DFT results

Compound; Case; Functional; Remark; Result
interstitial In near the interface of amorphous Al2O3 on amorphous InGa3Zn2O8; 1.7 Å into the amorphous InGa3Zn2O8 from interface 1, bonded to 5 O at charge +3, bonded to 3 O + 1 Zn at charge +1; TASK; "one site in one model; the glass itself may hold the carrier; includes a wider rearrangement of the stack; not converged with the cell's size; the same calculation in HSE06 missed its lab check"; Fermi level above the amorphous InGa3Zn2O8 VBM at which charge states +3 and +1 have equal formation energy 2.35 eV
O_i near the a-HfO2/a-InGa3Zn2O8 interface; 0.1 Å into the amorphous HfO2 from interface 2, bonded to 1 In + 2 O at charge +2, bonded to 2 Ga + 1 In + 1 Zn at charge -2; HISS; "one site in one model; the defect moves or rebonds away from this site; the same calculation in HSE06 missed its lab check"; Fermi level above the amorphous InGa3Zn2O8 VBM at which charge states 0 and -2 have equal formation energy 2.77 eV